Simulation summary

r2SCAN run on Ti2MoPt [P4/mmm] finished: reflection dip wavelength λ_dip = 410 nm, dip reflectivity R_dip = 52 %
r2SCAN run on BaSrCuSi3 [Fmmm] finished: reflection dip wavelength λ_dip = 660 nm, dip reflectivity R_dip = 35 %
r2SCAN+rVV10 run on Y5Bi4As [I4/mmm] finished: reflection dip wavelength λ_dip = 610 nm, dip reflectivity R_dip = 39 %
r2SCAN run on YZrGa3 [Cmcm] finished: reflection dip wavelength λ_dip = 420 nm, dip reflectivity R_dip = 41 %
r2SCAN+rVV10 run on SrPdBi [P63/mmc] finished: reflection dip wavelength λ_dip = 390 nm, dip reflectivity R_dip = 22 %
r2SCAN+rVV10 run on Cu2SiTe4 [P-42m] finished: reflection dip wavelength λ_dip = 610 nm, dip reflectivity R_dip = 17 %
r2SCAN run on La5Au [P4/mmm] finished: reflection dip wavelength λ_dip = 580 nm, dip reflectivity R_dip = 61 %
r2SCAN run on SrAu5 [F-43m] finished: reflection dip wavelength λ_dip = 500 nm, dip reflectivity R_dip = 52 %
r2SCAN run on HfZr6Bi2 [P-62m] finished: reflection dip wavelength λ_dip = 460 nm, dip reflectivity R_dip = 46 %
r2SCAN+rVV10 run on MnVS4 [P2/m] finished: reflection dip wavelength λ_dip = 390 nm, dip reflectivity R_dip = 34 %
r2SCAN+rVV10 run on NaGaGeTe3 [Cmcm] finished: reflection dip wavelength λ_dip = 480 nm, dip reflectivity R_dip = 42 %
r2SCAN run on Mg3Pd3Ga2 [Cmcm] finished: reflection dip wavelength λ_dip = 440 nm, dip reflectivity R_dip = 47 %
r2SCAN run on SrPdAuSi2 [I-4m2] finished: reflection dip wavelength λ_dip = 440 nm, dip reflectivity R_dip = 35 %
r2SCAN run on AgCu2MnS4 [I-42m] finished: reflection dip wavelength λ_dip = 670 nm, dip reflectivity R_dip = 8 %
r2SCAN+rVV10 run on LiPb2Br6 [Pnnm] finished: reflection dip wavelength λ_dip = 550 nm, dip reflectivity R_dip = 12 %
r2SCAN run on ordered SrIn0.5Al0.5 [P4/mmm] finished: reflection dip wavelength λ_dip = 570 nm, dip reflectivity R_dip = 56 %